formula & method & remark & result \\
\hline
Ru$_3$Zn deposited on a-SiO$_2$ & r2SCAN with HSE06 band edges & a learned potential made the glass; doubtful & φ$_{Bp}$ 5.118 eV \\
VNi3 on F-terminated diamond(111) & r2SCAN with HSE06 band edges & this method failed its lab check & φ$_{Bn}$ 1.43 eV; φ$_{Bp}$ 3.87 eV \\
nickel(111)–niobium disilicide (11$\bar{2}$1) (C40 structure) interface & r2SCAN+rVV10 & this method failed its lab check & reversible work per unit area to separate the interface into two free surfaces 4.30 J/m²; interfacial work of adhesion (bounded above by 2γ of the metal) 4.30 J/m²; angle of contact 42 deg \\
tetragonal TiAlN$_2$(001) [rock salt (100)]/orthorhombic gold(III) oxide (010) interface & r2SCAN+rVV10 & - & shortest distance across the interface 1.67 Å; interfacial dipole energy -4.74 eV \\
cubic indium arsenide (110)/monoclinic strontium metaniobate (010) interface & r2SCAN+rVV10 & - & work per unit area to separate the interface into two free surfaces 0.30 J/m²; shortest distance across the interface 1.86 Å; interfacial dipole energy 0.67 eV \\
tetragonal HgCdTe$_2$(001) [zincblende (100)]/cubic barium selenide (100) interface & r2SCAN+rVV10 with HSE06 band edges & - & valence band offset E$_v$(film) − E$_v$(substrate) 0.68 eV; conduction band offset E$_c$(film) − E$_c$(substrate) -1.55 eV \\
junction between lead zirconate and Sr$_x$Pb$_{1-x}$HfO$_3$ (x = 0.5) on a (001) PbZrO$_3$ substrate & a dielectric-dependent hybrid + spin-orbit coupling & - & valence band offset E$_v$(first layer) − E$_v$(second layer) 0.068 eV; computed band gap E$_g$ of the first layer 3.495 eV; computed band gap E$_g$ of the second layer 4.355 eV \\
WC on AlN(10-10) & r2SCAN with HSE06 band edges & this method failed its lab check & φ$_{Bn}$ 2.76 eV; φ$_{Bp}$ 2.84 eV \\
gadolinium hexaboride/germanium(110) interface & r2SCAN with HSE06 band edges & this method failed its lab check; 4f levels left out & φ$_{Bn}$ 0.39 eV; φ$_{Bp}$ 0.26 eV \\
vanadium dihydride/gallium nitride (10$\bar{1}$0) interface & r2SCAN meta-GGA & - & specific interfacial energy 2.41 J/m² \\
pyrochlore bismuth iridate (100)/eulytite-type bismuth germanate (100) & r2SCAN+rVV10 with HSE06 band edges & this method failed a lab check: a barrier's change between two metals on one substrate & φ$_{Bp}$ 3.08 eV \\
stannite Cu$_2$CdGeTe$_4$(103)/rhombohedral molybdenum disulfide (0001) interface & r2SCAN+rVV10 with HSE06 band edges & - & valence band offset E$_v$(film) − E$_v$(substrate) 0.85 eV; conduction band offset E$_c$(film) − E$_c$(substrate) -0.03 eV \\
chalcopyrite silver indium telluride (001)/tetragonal tin(IV) fluoride (001) interface & r2SCAN+rVV10 & - & work per unit area to separate the interface into two free surfaces 0.10 J/m²; shortest distance across the interface 3.20 Å; interfacial dipole energy -1.33 eV \\
platinum diselenide monolayer in contact with titanium(10$\bar{1}$1) & r2SCAN+rVV10 with HSE06 band edges & the sheet didn't stay whole; this method failed a lab check: a barrier's change between two contacts, against spectra & φ$_{Bn}$ 1.673 eV; φ$_{Bp}$ 0.068 eV \\
antimony(0001)–alumina(0001) (corundum structure) interface & r2SCAN+rVV10 with HSE06 band edges & - & φ$_{Bn}$ 5.03 eV \\
scandium(0001)–potassium bromide (110) (rock salt structure) interface & r2SCAN+rVV10 & - & interfacial separation 2.45 Å \\